First-principles data

Calculations on Pb2SnTiO6 in P4mm (-1% biaxial strain in the (001) plane) with GGA-PBE yield a theoretical band gap of 2.25 eV.

With r²SCAN, we obtain for In₃Ag₁₂Au in Pmmm a theoretical band gap of 0.00 eV.

Calculations on SnSiO₄ in Cmmm with HSEsol yield a theoretical band gap of 3.97 eV.

Calculations on rhombohedral CsGeCl3 in R3m (+1.5% biaxial strain in the (0001) plane) with GW (G0W0@LDA) yield a theoretical band gap of 3.88 eV.

With HSE06@PBE, we obtain for ZnMgTe₂ in P3m1 a theoretical band gap of 2.38 eV.

Calculations on NbZrN₂ in I4₁/amd ((001) in-plane biaxial strain of +3%, no out-of-plane cell relaxation) with WC yield a theoretical band gap of 0.00 eV.

With GGA-PBE, we obtain for ZrMg₄Ca in P-6m2 a theoretical band gap of 0.00 eV.

With GW (G0W0@PBE), we obtain for CoAlO3 in R-3 a theoretical band gap of 2.34 eV.

Calculations on Na4SnS4 in P-421c with PBEsol+D3(BJ) yield a theoretical band gap of 1.97 eV. In experiments on Na4SnS4 (tetragonal, second modification), the band gap is 3.25 eV.

Calculations on Mo₂W₂BP in P2₁ ([100] axis strained by +1.5%, remaining dimensions unchanged) with optB88-vdW yield a theoretical band gap of 0.00 eV.

With PBEsol+SOC, we obtain for rock-salt NaBr in Fm-3m a theoretical band gap of 3.91 eV. Measurements on NaBr (Fm-3m) find a band gap of 7.5 eV (NaCl structure).

Calculations on PbSi₂C₃ in Imm2 (ε_[010] = +1.6%, uniaxial) with PBE0@PBE yield a theoretical band gap of 2.00 eV.